Calculated properties

Hg3Bi4 (R-3m) / r2SCAN+D4 / V/N: 31.8 A^3/atom
KIr₂O₄ (#11) / r²SCAN (remark: the magnetic order is undecided) / magnetic moment per atom: 0.00 μB per atom